DFT results

formula & space group & theory & result \\
\hline
NbRhTe2 & P21/c & r2SCAN+rVV10 & average partial charge on rhodium by Bader partitioning -0.62 e; average partial charge on niobium by Bader partitioning 1.25 e; average partial charge on tellurium by Bader partitioning -0.32 e \\
CN2Ti8 & C2/m & DFT-r2SCAN & average partial charge on titanium by Bader partitioning 0.79 e; average partial charge on carbon by Bader partitioning -2.39 e; average partial charge on nitrogen by Bader partitioning -1.97 e \\
IP7Ra2 & P21/m & r2SCAN+rVV10 & average partial charge on radium by Bader partitioning 1.50 e; average partial charge on phosphorus by Bader partitioning -0.32 e; average partial charge on iodine by Bader partitioning -0.75 e \\
AuBi2Pd9 & P4/mmm & DFT-r2SCAN & average partial charge on palladium by Bader partitioning -0.14 e; average partial charge on gold by Bader partitioning -0.20 e; average partial charge on bismuth by Bader partitioning 0.72 e \\
ordered In0.2Ga0.6Al0.2 & C2/m & DFT-r2SCAN & average partial charge on indium by Bader partitioning 0.19 e; average partial charge on gallium by Bader partitioning -0.29 e; average partial charge on aluminum by Bader partitioning 0.69 e \\
As4Ba2Pd3Rh & P-4m2 & DFT-r2SCAN & average partial charge on barium by Bader partitioning 1.30 e; average partial charge on rhodium by Bader partitioning -0.29 e; average partial charge on palladium by Bader partitioning -0.34 e; average partial charge on arsenic by Bader partitioning -0.32 e \\
AgCoS2 & R3m & DFT-r2SCAN & average partial charge on silver by Bader partitioning 0.40 e; average partial charge on cobalt by Bader partitioning 0.81 e; average partial charge on sulfur by Bader partitioning -0.61 e \\
BaAu2Si & I-42d & DFT-r2SCAN & average partial charge on barium by Bader partitioning 1.44 e; average partial charge on gold by Bader partitioning -0.98 e; average partial charge on silicon by Bader partitioning 0.51 e \\